Calculated properties

At the DFT-HSE06 level, Mg_{Y} in Al₇YN₈ [Cm] (remark: further charges may be stable) shows an acceptor ionization energy (0/1−) of 0.62 eV and a (0/1−) level's depth below the conduction band minimum of 3.91 eV.